Computed values

OH- and H-passivated Si(100)-2×1 (one of each per dimer, OH lining one side of the row and H the other), surface Si atom (bonded to O and 2 Si, and to O of the adsorbate; 1.4 Å below the adsorbate-free surface's top heavy atom) beside reacted acetic acid (inserted into a surface Si-Si bond), θ = 0.85 nm⁻²; HSE06 ΔSCF on r2SCAN+rVV10 geometries (remark: other products may be lower); Si 2p3/2 binding energy (referenced to the vacuum level of the adsorbate-free surface, calibrated to one measured line): 105.35 eV; ΔE<sub>B</sub>(Si 2p3/2) relative to the substrate line: 1.67 eV
amorphous SiO<sub>2</sub> with 4.1 OH groups/nm², surface Si atom (bonded to 4 O, and to O of the adsorbate; 1.5 Å below the adsorbate-free surface's top heavy atom) beside intact adsorbed Hf(OMe)4, θ = 0.69 nm⁻²; PBEsol ΔSCF on r2SCAN+rVV10 geometries (remark: its lab check passed, but had no case like this; one small patch, and a learned potential made the glass; the surface is metastable, as it has a lower form); Si 2p3/2 binding energy (referenced to the vacuum level of the adsorbate-free surface, calibrated to one measured line): 108.77 eV; ΔE<sub>B</sub>(Si 2p3/2) relative to the substrate line: 0.18 eV
bare (010) surface of NiSi (space group Pnma, b < a and b < c), surface Si atom (bonded to 4 Ni and Si, and to N of the adsorbate; 0.1 Å above the adsorbate-free surface's top heavy atom) beside reacted SiH(NMe2)3 (split into C6H18N3Si (on Si) and H (on Ni)), θ = 0.89 nm⁻²; RPBE ΔSCF on r2SCAN+rVV10 geometries (remark: its lab check passed, but had no case like this; the thin slab distorts; the surface is metastable, as it has a lower form; other products may be lower); silicon 2p3/2 electron binding energy below the Fermi level after calibration against a single experimental peak: 99.87 eV; ΔE<sub>B</sub>(Si 2p3/2) relative to the substrate line: 0.19 eV